First-principles data

We ran r²SCAN on Zn2Ga7Al2 (space group C2/m, No. 12) and found that its formation energy per atom is 0.12 eV per atom.

We ran r2SCAN+rVV10 on Sc2BiSb (space group P63/mmc) and found that its formation energy per atom is -1.00 eV per atom.

When RuPtCuSi (space group F-43m, No. 216) is calculated with r²SCAN, the formation energy per atom is -0.38 eV per atom.

When MgIrPdZn (space group F-43m, No. 216) is calculated with r²SCAN, the formation energy per atom is -0.46 eV per atom.